formula & symmetry & system & theory & remark & result \\
\hline
gaseous InMe(AsH3)⁻ & - & doublet, anion of: (arsine)(methyl)indium & ωB97X-D3(BJ) & more diffuse functions might bind the anion more & ZPVE 1.531 eV \\
Si(100)-2×1:H, with a single H on every dimer atom & - & Ge2H6 adsorbed, 1.18 nm² cell, gas at 10 Pa & transition-state theory on optB88-vdW//r2SCAN+rVV10 & not checked against measurements & lg θ$_{eq}$ for molecular adsorption at 250 °C, with no reactions considered -8.2 \\
freestanding hexagonal BN monolayer with one B atom replaced by C and one H atom adsorbed next to it & - & - & dielectric-dependent range-separated hybrid r2SCAN & one charge is never the lowest in HSE06 (negative U); the conduction band edge is a weakly bound state; such values missed their lab check & (0/+1) level's depth below the conduction band minimum 7.21 eV \\
PdTe2 & P-3m1 & - & r2SCAN + Boltzmann transport with electron-phonon scattering & this method missed its lab check on Hall coefficients for a constant mean free path; without dispersion, so weakly bound layers or chains may lie too far apart & ordinary low-field Hall coefficient R$_H$ for B ∥ a at 295 K (negative for electrons) -2.73 ×10⁻¹⁰ m³/C; initial slope dρ_H/dB of the ordinary Hall resistivity at 295 K for B ∥ c (negative if electron-like) -2.94 ×10⁻¹⁰ m³/C; direction-averaged ordinary low-field Hall coefficient R$_H$ at 295 K (negative for electrons) -2.80 ×10⁻¹⁰ m³/C; Hall mobility μ$_H$ limited by electron-phonon scattering (T = 295 K, from orientationally averaged quantities) 12 cm²/(V s) \\